DFT results

LDA run on zinc-blende ZnS in F-43m, +3% uniaxial strain along [110] finished: energy relative to the unstrained cell = 4.899 meV/atom, uniaxial stress, positive in tension = 2.982 GPa
HSE06 run on Ge2SO3 in P21 finished: volume = 17.9 Å³ per atom
HSE06 run on Ti₃CN₂ in Immm, no. 71 finished: density of states within about 0.2 eV of the Fermi level = 0.285 states/eV per atom
MACE-MPA-0 (machine-learned potential) run on HfTiBS in R3m, no. 160 finished: shear modulus (Hill average) = 88.45 GPa, Young's modulus (Hill average) = 220.7 GPa, elastic constant C11 = 259.8 GPa, elastic constant C12 = 84.80 GPa, elastic constant C13 = 86.09 GPa, elastic constant C33 = 278.0 GPa